DFT results

Al-on-Ni substitutional defect at a CsCl-type NiAl Σ5 (210)[001] symmetric tilt CSL boundary, 1.36 solute atoms per nm² by DFT-PBEsol (remark: not checked against measurements) -> segregation energy from the same sort of site in bulk NiAl (negative if bound) (most stable site) -1.07 eV